Computed values

ωB97M-V/SMD//B3LYP-D4 gives the first intermediate in the aqueous cleavage of the Si-Sn bond of SiH3-SnH3 (a cluster model of SiGeSn) by F⁻ (3 further explicit waters, etchant at 1 mol/L, associative path; at this point: adduct) a Wiberg index of the scissile Si–Sn bond to the leaving group of 0.52, an IAO-derived charge of the silicon center of 0.84 e, an IAO partial charge of the leaving tin atom of 0.03 e and a WBI(Si–F, new bond) of 0.42.

ωB97M-V/SMD//B3LYP-D4 predicts that the first transition state of Si-Sn bond breaking in the wet etching of SiGeSn by aqueous HF2⁻ (cluster model SiH3-SnH3) (3 further explicit waters, etchant at 1 mol/L, associative path; at this point: Si-F forms) has a Wiberg index of the scissile Si–Sn bond to the leaving group of 0.91, an IAO-derived charge of the silicon center of 0.48 e, an IAO partial charge of the leaving tin atom of 0.39 e and a Wiberg bond index of the forming Si–F bond of 0.14.

ωB97M-V/SMD//B3LYP-D4 predicts that intermediate 1 in the scission of the Si-Sn bond of SiGeSn (cluster model Si(OH)3-SnH3) by the HF2⁻ anion in an aqueous medium (3 further explicit waters, etchant at 1 mol/L, associative path; at this point: adduct) has a Wiberg index of the scissile Si–Sn bond to the leaving group of 0.57, an IAO-derived charge of the silicon center of 1.73 e, an IAO partial charge of the leaving tin atom of 0.06 e and a WBI(Si–F, new bond) of 0.50.

ωB97M-V/SMD//B3LYP-D4 gives the first transition state (TS1) along the pathway by which HF breaks the Si–Sn bond of SiH3-SnH3 (a cluster representing SiGeSn) in water (3 further explicit waters, etchant at 1 mol/L, associative path; at this point: Si-F forms and 2 H transfers) a Wiberg index of the scissile Si–Sn bond to the leaving group of 0.79, an IAO-derived charge of the silicon center of 0.64 e, an IAO partial charge of the leaving tin atom of 0.26 e and a Wiberg bond index of the forming Si–F bond of 0.28.

ωB97M-V/SMD//B3LYP-D4 predicts that the second transition state in the aqueous cleavage of the Si-Sn bond of SiH2(OH)-SnH3 (a cluster model of SiGeSn) by OH⁻ (3 further explicit waters, etchant at 1 mol/L, associative path; at this point: Si-Sn breaks) has a Wiberg index of the scissile Si–Sn bond to the leaving group of 0.71, an IAO-derived charge of the silicon center of 1.02 e and an IAO partial charge of the leaving tin atom of 0.19 e.

ωB97M-V/SMD//B3LYP-D4 predicts that the intermediate in the aqueous oxidation of the Si-Sn bond of SiF3-SnH3 (a cluster model of SiGeSn) by H2O2 (3 further explicit waters, etchant at 1 mol/L, multistep oxidation; at this point: adduct) has a Wiberg index of the scissile Si–Sn bond to the leaving group of 0.83, an IAO-derived charge of the silicon center of 1.62 e, an IAO partial charge of the leaving tin atom of 0.39 e and a WBI(Si–O, new bond) of 0.52.